Simulation summary

formula & case & theory & remark & ΣE(isolated products) − ΣE(isolated reactants) [eV] & ΔEr for the most favorable site identified (isolated reactants → isolated products) [eV] & ΔE (separated reactants → adsorbed products) [eV] \\
\hline
(0001)-oriented α-quartz (SiO2) with 9.7 × 10¹⁴ geminal surface hydroxyls per cm² & etch step (*O)2SiF2 + HCl(g) + NH3(g) → (*O)SiClF2 + *OH + NH3(g) (HCl breaking the Si-O back bond, with NH3 as the proton's relay), cell area 1.44 nm² & r2SCAN+rVV10 & not checked against measurements & 0.58 & 0.14 & -0.05 \\